Task: estimate the HSE06 result for defect complex of an oxygen vacancy and an added hydrogen atom near the a-HfO2/a-InGaZnO4 heterointerface (0.8 Å into the amorphous InGaZnO4 from interface 1) (remark: one site in one model; a nearby site is lower; a lower state of another sort isn't counted; includes a wider rearrangement of the stack; a lower structure may be missing; the passivant doesn't stay bonded at the defect; not checked against measurements).
Answer: binding energy (positive if bound) relative to interstitial H 5.8 Å into the amorphous InGaZnO4 (Fermi level at the VBM of amorphous InGaZnO4) 0.21 eV, binding energy (positive if bound) relative to interstitial H 5.8 Å into the amorphous InGaZnO4 (Fermi level at mid-gap of amorphous InGaZnO4) 0.21 eV and binding energy (positive if bound) relative to interstitial H 5.8 Å into the amorphous InGaZnO4 (Fermi level at the CBM of amorphous InGaZnO4) 0.21 eV

Task: estimate the r²SCAN result for Ge-site W in rutile GeO2 (space group P42/mnm) (net spin 1 μB at charge +1 and 2 μB at charge 0) (remark: one charge would lose its carrier to a band; such energies were too low in their lab check).
Answer: vertical photoionization energy (electron release from charge 0) 0.68 eV and vertical emission energy if radiative (hole capture at charge 0) 1.83 eV

Task: estimate the optB86b-vdW on r2SCAN geometries result for dissolved Rh in MoC (space group P-6m2) (rich limits set by the pure elements or spontaneous vacancies, ignoring other compounds) (remark: the same calculation in r2SCAN missed its lab check; this route is in doubt).
Answer: equilibrium activation energy of diffusion by C vacancies, from its most stable site (Mo-rich) 7.60 eV and equilibrium activation energy of diffusion by C vacancies, from its most stable site (C-rich) 8.95 eV

Task: estimate the LAK on r2SCAN geometries result for an O atom (neighbours In at 2.08 Å (which has 5 O), In at 2.09 Å (4 O), In at 2.18 Å (6 O); 2.61 Å from the defect) at an O vacancy (charge 0; the missing O was bonded to 3 In and 1 Zn; nearest metals In at 1.7 Å, Zn at 1.9 Å, In at 2.5 Å, In at 2.6 Å and In at 3.2 Å) in In-Ga-Zn oxide (amorphous, 2:1:3 metal atomic ratio) (remark: such values missed their lab check; a learned potential made the glass; includes a lasting rearrangement of the glass).
Answer: quadrupole coupling C_Q of ¹⁷O 3.39 MHz and field-gradient asymmetry η 0.62

Task: estimate the optB88-vdW//rev-vdW-DF2 result for atomic Br adsorbed on Si-terminated Mo3Si(110) precovered with 11.8 Si per nm² (1.35 nm² cell) (remark: the same calculation in rev-vdW-DF2 missed its lab check on clean surfaces; the surface itself rearranges).
Answer: adsorption energy (negative if bound) -2.97 eV and change in adsorption energy from the clean surface (positive if weaker) -0.05 eV

Q: What does PBEsol + Kubo-Greenwood give for the amorphous phase of Ti48Al12N40 (melt-quenched, atoms at rest) (remark: the same calculation in r2SCAN missed its lab check on glasses; a learned potential made the glass)?
A: The residual resistivity is 230 μΩ cm.

Q: What does HSE06 on r2SCAN+rVV10 geometries give for Hf0.5Zr0.5O2 in the antipolar Pbca structure, dual-substituted on the cation sublattice with 9.38% Sc and 9.38% V (stress-free, one quasi-random Hf13Zr13Sc3V3O64 cell) (remark: not checked against measurements)?
A: The energy relative to the polar Pca21 phase is 34.5 meV per formula unit.

Q: What does r2SCAN+rVV10 give for the band of the C-H stretch of CH3 bonded to N (mixed with the symmetric C-H stretch of CH3 bonded to N; the lower in wavenumber of 2 such; one mode per cell) at the reacting site before the step N-Hf(NH2)(NMe2)2* + NH3 → N-Hf(NH2)2(NMe2)* + HNMe2 (earlier: Hf(NMe2)4 binds at N-H and loses NMe2 as HNMe2, then NH3 replaces the grafted group's NMe2 with NH2, releasing HNMe2) on (0001) face of beta-Si3N4 carrying 6.0 NH2 sites and 6.0 NH sites per nm² (1.5 nm² cell) (remark: such values missed their lab check in r2SCAN+rVV10)?
A: The harmonic wavenumber is 2893 cm-1, the anharmonic wavenumber (Morse estimate) is 2765 cm-1 and the harmonic wavenumber with D in place of H is 2081 cm-1.

Q: What does rev-vdW-DF2 give for the reaction AlH(N(CH3)3)* → Al(N(CH3)3)* + H* on Al/Cu-terminated η2-CuAl(001) (axes b < c < a)?
A: The Al-H distance in the transition state (breaking bond) is 2.64 Å, the magnitude of the transition state's imaginary frequency (rigid slab) is 285 cm-1, the net Bader charge on the adsorbate in the transition state is 0.30 e and the zero-point correction to the forward barrier is -0.07 eV.

Q: What does harmonic transition-state theory on RPBE//rev-vdW-DF2 give for SiH3CH3* dissociation into SiH2CH3* and H* on Si-terminated NbSi2(10-12) with 16.9 preadsorbed Nb atoms per nm² (1.53 nm² cell) (remark: the surface itself rearranges; the layer rearranges into a lower form than its reference; an adsorbed state may be short-lived; the layer is metastable; no saddle, as the path falls straight to the products; may be too fast, as any rise to the separated fragments isn't counted)?
A: The log10 of the backward rate constant in s⁻¹ (300 °C, per site at unit coverages) is 6.2.

Task: estimate the rev-vdW-DF2 result for the band of the Hf-S stretch of SH bonded to Hf (mixed with the torsion of SH bonded to Hf; one mode per cell) at the reacting site after the step O-HfBr3* + H2S → O-HfBr2(SH)* + HBr (earlier: HfBr4 binds at O-H and loses Br as HBr) on α-cristobalite SiO2(101) with a single-silanol density of 4.9 nm⁻² (1.6 nm² cell) (remark: such values missed their lab check in r2SCAN+rVV10; the product may have lower forms; less sure, as it couples to atoms that were held).
Answer: harmonic wavenumber 329 cm-1

Q: What does r²SCAN give for W at an interstitial site in m-HfO2?
A: The distance from the W atom to its nearest neighbour, O (charge -1) is 2.12 Å and the distance from the W atom to its nearest neighbour, O (charge -2) is 2.13 Å.

Q: What does r2SCAN-D4/SMD//B3LYP-D4 give for the aqueous oxidation of the Si-Si bond of SiH(OH)-SiH2 in the ring SiH(OH)(SiH2)5 (a cluster model of amorphous silicon) by peracetic acid (3 further explicit waters, etchant at 1 mol/L, multistep oxidation) (remark: this method missed its lab check; the change with temperature is unreliable)?
A: The log10 of the Eyring rate per bond in s⁻¹ (80 °C, 1 mol/L of etchant) is 3.0.

Task: estimate the DD-r2SCAN result for Hf-site Si in HfZrO4 (space group Pc) (net spin 1 μB at charge -1 and 0 μB at charge -2) (remark: a lower electronic state was found; such values missed their lab check).
Answer: vertical photoionization energy (electron release from charge -2) 2.20 eV

Task: estimate the HSE06 on r2SCAN geometries result for a Ga atom (bonded to 4 O; to 5 O without the defect; 3.70 Å from the defect) at interstitial H (charge -1; as a hydroxyl; nearest metals Ga at 2.3 Å, Zn at 2.5 Å, Zn at 2.8 Å, Ga at 2.9 Å and In at 2.9 Å) in In-Ga-Zn oxide (amorphous, 2:3:1 metal atomic ratio) (remark: such values missed their lab check; a learned potential made the glass; it may ionize in a larger cell; metals trap two of the electrons, and in HSE06 such forms are almost never as stable as charge +1).
Answer: quadrupole coupling C_Q of ⁷¹Ga -25.9 MHz

Task: estimate the r²SCAN result for an O atom (bonded to 3 In and 1 Ga; 3.03 Å from the defect) at interstitial H (charge +1; as a hydroxyl; nearest metals In at 2.6 Å, In at 2.6 Å, In at 2.7 Å, In at 2.7 Å and In at 2.8 Å) in In-Ga-Zn oxide (amorphous, 5:1:3 metal atomic ratio) (remark: such values missed their lab check; a learned potential made the glass; the sign means little, as η is near 1).
Answer: quadrupole coupling C_Q of ¹⁷O -1.90 MHz and field-gradient asymmetry η 0.93

Task: estimate the BEEF-vdW on rev-vdW-DF2 geometries result for an ordered monolayer of the alcohol C10H5F17O (R-OH → RO* + ½ H2, R = 1H,1H,2H,2H-perfluorodecyl) on clean Co(0001) single-crystal surface (3.81 molecules per nm², 2 per cell) (remark: not checked against measurements; uncertain by about 0.2 μB).
Answer: change in the ferromagnetic slab's spin moment on coating 0.0 μB per molecule

Q: What does r²SCAN give for an O atom (bonded to 1 In and 3 Zn; 3.54 Å from the defect) at an O vacancy holding two H (charge +2; as one H on metal and a hydroxyl; the missing O was bonded to 1 Ga and 3 Zn; nearest metals Ga at 1.6 Å, Zn at 2.1 Å, Zn at 2.1 Å, Zn at 2.6 Å and In at 3.4 Å) in In-Ga-Zn oxide (amorphous, 1:3:6 metal atomic ratio) (remark: such values missed their lab check; a learned potential made the glass)?
A: The quadrupole coupling C_Q of ¹⁷O is -2.56 MHz and the field-gradient asymmetry η is 0.30.

Task: estimate the harmonic transition-state theory on RPBE//rev-vdW-DF2 result for the reaction WCl6* + H* → WCl5* + HCl* on Si-terminated tetragonal WSi2(112) precovered with 7.2 H per nm² (1.24 nm² cell) (remark: the layer rearranges into a higher form than its reference, and a lower one may exist; a ligand has nearly left the adsorbed molecule; may be too fast, as any rise to the separated fragments isn't counted).
Answer: log10 of the forward rate constant in s⁻¹ (200 °C, per site at unit coverages) -6.4, log10 of the forward rate constant in s⁻¹ (300 °C, per site at unit coverages) -2.9 and log10 of the forward rate constant in s⁻¹ (400 °C, per site at unit coverages) -0.5

Q: What does r2SCAN molecular dynamics give for one impact of a neutral 25 eV Kr atom on Br/Si(100)-(2×1) (two Br per dimer, one on each atom) (incident along the normal, aimed at a point 0.1 Å from the highest Si atom, on a line that passes 0.77 Å from Br 2.1 Å above the top and 0.10 Å from Si at the top, slab at 0 K, depths below the host's highest atom, negative above it) (remark: one trajectory, not a mean)?
A: The kinetic energy of the slab (at 592.5 fs) is 5.67 eV and the kinetic energy of the slab (at 634.5 fs) is 3.66 eV.

Task: estimate the HSE06 result for defect complex of an oxygen vacancy and an added chlorine atom near the a-La2O3/a-SiO2 heterointerface (1.8 Å into the amorphous La2O3 from interface 1) (remark: one site in one model; not checked against measurements).
Answer: binding energy (positive if bound) relative to a free Cl atom (charge 0 before and after) 5.21 eV

Q: What does r2SCAN+rVV10 give for a lone Si adatom on an octahedrally coordinated (1T) SnS2 monolayer (remark: this method missed its lab check on barriers; may depend on the cell and k-mesh)?
A: The hopping diffusion barrier in the easiest direction is 0.327 eV.

Q: What does r2SCAN+rVV10 give for a surface O atom (bonded to 2 Ga, and to Al of the adsorbate; level with the adsorbate-free surface's top heavy atom) beside reacted AlMe2Cl (split into CH3AlCl (on Ga and O) and CH3 (on Ga)) on β-Ga2O3 (010) surface without adsorbates (coverage 0.73 per nm²) (remark: the surface is metastable, as it has a lower form; other products may be lower)?
A: The shortest bond length O-Ga is 1.90 Å, the longest bond length O-Ga is 1.95 Å and the bond length O-Al (to the adsorbate) is 1.76 Å.

Task: estimate the r²SCAN result for solute C at a Σ = 3 (110) twist boundary in BCC W (most stable site, one solute atom per 0.85 nm²).
Answer: shortest C-W distance from the solute 2.04 Å, Bader charge of the C solute -1.72 e and Voronoi volume of the C solute 9.4 Å³

Task: estimate the LAK with a full core hole on r2SCAN geometries result for an O atom (neighbours Ga at 1.89 Å (which has 4 O), Ga at 1.89 Å (4 O), In at 2.27 Å (5 O), Zn at 2.43 Å (5 O)) in In-Ga-Zn oxide (amorphous, 1:4:1 metal atomic ratio) (defect-free, quenched sample 2, 1 eV broadening, energy scale calibrated to ZnO's measured peak) (remark: not checked against measurements; a learned potential made the glass).
Answer: peak cross-section of the O K-edge absorption (the only peak) 1.39 Mb

Task: estimate the r2SCAN+rVV10 result for polar orthorhombic (Pca21) HfO2 with Sc on 3.12% of the cation sites and H on 1.56% of the anion sites (stress-free, one quasi-random Hf31ScO63H cell, uniform polarization reversal with the polar and spacer layers swapping roles) (remark: not checked against measurements).
Answer: energy of the reversed state relative to the start, with the dopants left in place 9.3 meV per formula unit and spontaneous polarization (half the charge switched along c) 53.1 μC/cm²

Q: What does r²SCAN give for C on O's site next to Mg on Zr's site in monoclinic ZrO2 (space group P21/c) (charge 0, at a 3-fold site of O, C1 symmetry, atom: the defect's C, with 1 O, 3 Zr and 1 Mg as neighbours)?
A: The single-atom (Einstein) wavenumber (stiffest axis, with all other atoms held) is 974 cm-1, the single-atom (Einstein) wavenumber (middle axis, with all other atoms held) is 424 cm-1 and the single-atom (Einstein) wavenumber (softest axis, with all other atoms held) is 336 cm-1.

Q: What does LC-ωPBE-D3(BJ)/SMD//B3LYP-D4 give for the Si–N bond-breaking reaction between H2F3⁻ and a cluster mimicking silicon nitride (Si(NHSiH3)2(NH2)-NHSiH3) under aqueous conditions (3 further explicit waters, etchant at 1 mol/L, associative path) (remark: this method missed its lab check; the change with temperature is unreliable; probably overstates the barrier, as another protonated group would leave first; ωB97M-V's Si-N barriers are far below those from measured etch rates)?
A: The log10 of the Eyring rate per bond in s⁻¹ (80 °C, 1 mol/L of etchant) is 6.8.

Task: estimate the binary-encounter-Bethe (BEB) theory on G0W0 levels//ωB97X-D3(BJ) result for gaseous GaCpMe (name: (cyclopentadienyl)(methyl)gallium) (remark: not checked against measurements).
Answer: total electron-impact ionization cross section at 50 eV 18.6 Å², total electron-impact ionization cross section at 70 eV 19.3 Å², total electron-impact ionization cross section at 100 eV 18.6 Å², total electron-impact ionization cross section at 200 eV 14.7 Å², total electron-impact ionization cross section at 500 eV 8.76 Å² and total electron-impact ionization cross section at 1000 eV 5.39 Å²

Task: estimate the r2SCAN+rVV10 with HSE06 band edges result for O at an interstitial site in Al2SbAs (space group P-4m2) (an ordered alloy) (remark: a lower state may be missing; spin-orbit coupling matters here, and is left out).
Answer: transition level above valence band (-1/-2) 0.91 eV and transition level below conduction band (-1/-2) 0.43 eV

Q: What does r2SCAN ΔSCF give for an added F atom (bonded to 2 Hf at 2.14 Å and 1 Ti at 2.17 Å; 2.0 Å into the amorphous HfO2 from the electrode's outer plane) at F on O's site (2.0 Å into the amorphous HfO2 from the electrode's outer plane) in a stack of amorphous HfO2 between TiN(001) electrodes (remark: atoms' shifts narrowly missed their lab check; one small model of the interface; the stack has a lower, rebuilt form; the oxide's binding energies are probably too high)?
A: The core-level F 1s binding energy (from the Fermi level, calibrated to one measured line) is 687.07 eV.

Q: What does harmonic transition-state theory on RPBE//rev-vdW-DF2 give for the reaction CH2CCHNCH* → CH2CCHN* + CH* on Al/Cu-terminated θ-CuAl2(101) (remark: the surface itself rearranges)?
A: The log10 of the forward rate constant in s⁻¹ (200 °C) is -1.9, the log10 of the forward rate constant in s⁻¹ (300 °C) is 0.8, the log10 of the forward rate constant in s⁻¹ (400 °C) is 2.7 and the log10 of the backward rate constant in s⁻¹ (300 °C, per site at unit coverages) is 0.7.